Simulation summary

* a free-standing (111) film of 8 cation layers cut from cubic P-43m HfO2, bare, held to its symmetry: r2SCAN+rVV10 (remark: not checked against measurements; keeps its phase only while its symmetry is held) mean bond length of O bound to 3 cations (at the face with the higher vacuum level) 2.21 Å, mean Bader charge of O bound to 3 cations (at the face with the higher vacuum level) -1.35 e, mean bond length of O bound to 4 cations (at the face with the higher vacuum level) 2.19 Å, mean Bader charge of O bound to 4 cations (at the face with the higher vacuum level) -1.34 e
* vacuum-separated Hf<sub>0.5</sub>Zr<sub>0.5</sub>O<sub>2</sub> (001) slab containing 8 cation planes and constructed from the non-centrosymmetric orthorhombic structure (space group Pca2_1), polar axis c, Hf and Zr in alternate planes, with 2 H2O taken up on each face and 1 × (H⁺ taken off on the positive face and H⁺ added on the negative face) per 26 Å² cell: r2SCAN+rVV10 (remark: not checked against measurements) mean bond length of O bound to 3 cations (at the polarization's negative face) 2.10 Å, mean Bader charge of O bound to 3 cations (at the polarization's negative face) -1.31 e, mean bond length of O bound to 4 cations (at the polarization's negative face) 2.19 Å, mean Bader charge of O bound to 4 cations (at the polarization's negative face) -1.34 e, mean bond length of OH bound to 1 cation (at the polarization's negative face) 2.14 Å, mean Bader charge of OH bound to 1 cation (at the polarization's negative face) -0.69 e
* a free-standing (011) film of 8 cation layers cut from polar orthorhombic (Pca21) ZrO2, polar axis c, with 3 NH3 taken up on each face per 38 Å² cell: r2SCAN+rVV10 (remark: not checked against measurements; it may have no barrier to the lower form; only metastable) mean bond length of O bound to 3 cations (at the polarization's negative face) 2.10 Å, mean Bader charge of O bound to 3 cations (at the polarization's negative face) -1.30 e, mean bond length of OH bound to 2 cations (at the polarization's negative face) 2.20 Å, mean Bader charge of OH bound to 2 cations (at the polarization's negative face) -0.72 e